B4P2AsSb [No. 115] by PET-OMat-S (machine-learned potential) → formation energy -0.02 eV per atom
In5N2P3 [R3m] by DFT-LDA (remark: doubtful: it includes the strain energy of another functional's geometry) → formation energy -0.09 eV per atom
Ru4NiPt3P4 [No. 215] by DFT-LDA (remark: doubtful: it includes the strain energy of another functional's geometry) → formation energy -0.50 eV per atom
MgHe2TiF6 [No. 225] by DFT-LDA → formation energy -2.97 eV per atom
LiAgIn2SeS3 [No. 1] by DFT (PBEsol) → formation energy -0.67 eV per atom
CsPbBiCl6 [No. 149] by PBEsol+D3(BJ) (remark: doubtful: it includes the strain energy of another functional's geometry) → formation energy -1.37 eV per atom
ScHf2Zr2 [No. 12] by r²SCAN+rVV10 → formation energy 0.07 eV per atom
TiAuAl [No. 216] by r2SCAN meta-GGA → formation energy -0.52 eV per atom
VPd2 [Cmcm] by HSE06 hybrid DFT (remark: doubtful) → formation energy -0.46 eV per atom
ScPb2TaO6 [No. 38] by DFT (PBEsol) → formation energy -2.44 eV per atom
WRuIr2 [I-4m2] by HSE06 hybrid DFT → formation energy -0.23 eV per atom
Ba3S2Te [No. 164] by DFT (PBEsol) → formation energy -2.00 eV per atom
LaZrN2 [No. 166] by r²SCAN+D3(BJ)+SOC → formation energy -1.84 eV per atom
Mo6PtCu [No. 200] by PET-OMAD-S (machine-learned potential) → formation energy -0.01 eV per atom
orthorhombic CaCl2 [No. 58] by r²SCAN+D3(BJ) (remark: doubtful: it includes the strain energy of another functional's geometry) → formation energy -2.80 eV per atom; vs experiment: formation enthalpy -795 kJ/mol (298.15 K)
Ca2TaN3 [C2/c] by r²SCAN+D3(BJ)-ATM → formation energy -1.52 eV per atom
Ba2AgAuO4 [No. 12] by HSE06 hybrid DFT → formation energy -1.40 eV per atom
Pd2NiSn [P4/mmm] by DFT (PBEsol) → formation energy -0.40 eV per atom
HfVTi2N4 [I4/mmm] by PET-OMAD-S (machine-learned potential) (remark: not the ground state) → formation energy -1.72 eV per atom
Mn4S3Se [Cm] by DFT (PBEsol) (remark: not the ground state) → formation energy -0.30 eV per atom
Na2MgC2O6 [No. 166] by MACE-MPA-0 (machine-learned potential) → formation energy -2.03 eV per atom
Y2Au2Te [No. 187] by MACE-MPA-0 (machine-learned potential) → formation energy -0.98 eV per atom
Nb3Mo4 [No. 166] by r2SCAN meta-GGA → formation energy -0.13 eV per atom
Fe2AlSi [P4/mmm] by MS-B86bl → formation energy -0.45 eV per atom